SrLaVO4 in Cc was studied in r2SCAN+U, where its density of states effective mass for electrons equals 6.1 m0, its effective density of states in the conduction band at 300 K equals 3.8e+20 per cm³, its energy offset of the next same-spin conduction band equals 0.00 eV, its hole eff. mass equals 3.7 m0, its DOS effective mass m*_DOS (holes) equals 8.6 m0 and its N_V (300 K) equals 6.3e+20 per cm³.